DFT results

r2SCAN+U gives NiAlCrO₄ (P4₁22, no. 91) a C11 of 367 GPa, a C12 of 139 GPa, a C13 of 160 GPa, a C33 of 340 GPa, a C44 of 111 GPa and a C66 of 92.9 GPa.